Calculated properties

We ran LAK on r2SCAN geometries on an O atom (bonded to 1 In, 1 Ga and 1 Zn; 3.09 Å from the defect) at interstitial H (charge +1; as a hydroxyl; nearest metals Zn at 2.3 Å, In at 2.5 Å, In at 2.6 Å, Ga at 2.8 Å and Zn at 3.0 Å) in amorphous InGaZnO4 (remark: such values missed their lab check; a learned potential made the glass) and found that its C_Q (e²qQ/h) of ¹⁷O is 4.86 MHz.